{"compound": "a free-standing (110) film of 6 cation layers cut from tetragonal (P42/nmc) ZrO2", "system": "indexed on a 3.6 × 3.6 × 5.2 Å cell, with 1 × (O replaced by 2 F) on each face per 26 Å² cell", "method": "HSE06 on r²SCAN+rVV10 geometries", "remark": "not checked against measurements; it may have no barrier to the lower form; only metastable", "γ_surf (mean of both faces, relative to the crystal and free HF and H2O at 0 K) [J m-2]": 0.27, "excess energy over the bulk monoclinic (P21/c) polymorph and free HF and H2O molecules at 0 K [meV per cation]": 169.3, "E(products) − E(reactants) per O replaced by 2 F when the clean slab reacts with HF and liberates H2O [eV]": -2.503, "absolute difference in E_vac between the top and bottom surfaces [eV]": 0.06, "ionization energy shift with respect to the bare film (referenced to the bulk band edge, average of both faces) [eV]": 0.45}
{"compound": "a free-standing (101) film of 5 cation layers cut from tetragonal (P42/nmc) Hf0.5Zr0.5O2", "system": "indexed on a 3.6 × 3.6 × 5.2 Å cell, Hf and Zr in alternate planes, with 3 H2O taken up on each face per 45 Å² cell", "method": "one-shot HSE06 on r²SCAN+rVV10 orbitals and geometries", "remark": "the same calculation in r2SCAN+rVV10 missed its lab check; it may have no barrier to the lower form; only metastable", "γ_surf (mean of both faces, relative to the crystal and free H2O at 0 K) [J m-2]": 0.01, "ΔE per adsorbed H2O with respect to the clean film (negative when adsorption is favored) [eV]": -1.101}
{"compound": "freestanding HfO2 membrane with (110) faces and 12 cation layers, derived from the cubic Fm-3m polymorph", "system": "bare slab, symmetry preserved", "method": "r²SCAN+rVV10", "remark": "not checked against measurements; keeps its phase only while its symmetry is held", "γ_surf (mean of both faces) [J m-2]": 1.91, "total energy relative to the bulk m-phase (P21/c) [meV per cation]": 559.0, "excess energy over the most stable geometry identified for the same slab [meV per cation]": 60, "absolute difference in E_vac between the top and bottom surfaces [eV]": 0.00}